Calculated properties

## α-quartz SiO2, interstitial iron (Fe_i), net spin 3 μB at charge -1 and 2 μB at charge -2, in a metastable form at charge -1
DD-r2SCAN + one-dimensional multiphonon theory with HSE06 coupling results
remark: a real capture probably passes through an excited state; the repulsion is overstated; such values missed their lab check badly, and real capture can be far faster
electron-capture cross section of the -1 charge state at 300 K, direct multiphonon process: 2.5e-19 cm²

## single Mo atom on freestanding pristine monolayer GaS, where it lands
r2SCAN+rVV10 results
remark: this method missed its lab check
atom-to-midplane distance of the sheet: 4.32 angstrom

## Si(OH)⁻ + Cl dissociation channel of electron attachment to an isolated SiCl(OH) molecule
PBE0-D3(BJ)//ωB97X-D3(BJ) results
remark: not checked against measurements
thermochemical threshold at 0 K: 4.08 eV

## free pair of neutral potassium and zinc atoms, lowest electronic state found, relative to the separate atoms
scalar-relativistic PBE0 results
remark: not checked against measurements
pair potential V(r) at r = 1.1 Å: 57.66 eV
pair potential V(r) at r = 1.2 Å: 39.11 eV
pair potential V(r) at r = 1.3 Å: 26.90 eV
pair potential V(r) at r = 1.4 Å: 18.87 eV
pair potential V(r) at r = 1.5 Å: 13.56 eV
pair potential V(r) at r = 1.6 Å: 9.998 eV